Computed values

We ran HSE06-D3(BJ) on r2SCAN+rVV10 geometries on a single Br atom on a freestanding 1H-MoS<sub>2</sub> monolayer with one S vacancy in the top surface (remark: r2SCAN+rVV10 missed the one such barrier measured; bonds of the sheet break open; the atom probably desorbs more easily than it passes; partly strain, at r2SCAN+rVV10's lattice constant) and found that its penetration barrier from the upper side, relative to the initially adsorbed state is 8.15 eV and its ΔE‡ for passage from below, landing-site reference is 5.82 eV. When the short-circuited NiSi<sub>2</sub>(111)/wz-Zn<sub>0.67</sub>Mg<sub>0.33</sub>O(0001)/NiSi<sub>2</sub>(111) heterostructure with each electrode terminated by its Si plane (8 cation planes thick, ordered alloy (minority cations in zigzag chains), epitaxially strained fluorite-structure NiSi<sub>2</sub>, ideally abrupt interfaces, single polar domain) is calculated with PBEsol with a finer k-mesh on r2SCAN+rVV10 geometries (remark: the same calculation in HSE06 missed its lab check; carriers spilled into the film in r2SCAN+rVV10, so barriers and fields reflect a pinned band edge, not the interface), the electron barrier height for polarization directed away from the interface is -0.28 eV, the electron injection barrier at the electrode to which the polarization points is -0.32 eV, the depth of the valence-band maximum below the electrode Fermi level (P away from the interface) is 1.91 eV and the hole SBH at the interface on the head side of the polarization vector is 1.95 eV. We ran r2SCAN+rVV10 on rock salt Zn0.67Mg0.33O with Sc on 8.33% of the cation sites and compensating vacancies on 4.17% of the cation sites (stress-free, one quasi-random Zn26Mg16Sc4O48 cell) (remark: not checked against measurements) and found that its a-axis lattice constant is 4.250 Å. We ran r2SCAN+rVV10 on the band of the Hf-O stretch of O bonded to Hf and In (mixed with the motion of the slab's own bonds; one mode per cell) at the reacting site after the step Hf-O-H* + InMe3 → Hf-O-InMe2* + CH4 (earlier: HfCl4 binds at O-H and loses Cl as HCl, then H2O replaces the grafted group's Cl with OH, releasing HCl (three times)) on (101) surface of α-cristobalite SiO<sub>2</sub> with 4.9 Q³ silanols/nm² (in-plane cell area of 1.6 nm²) (remark: such values missed their lab check in r2SCAN+rVV10; the product may have lower forms; less sure, as it couples to atoms that were held) and found that its harm. freq. is 679 cm⁻¹.